Simulation summary

LDA (VWN) gives the (010) surface plane of TiVSi4 in P2_1/m (film 7.1 angstroms in thickness) a density of states within about 0.2 eV of the Fermi level of 0.555 states/eV per atom.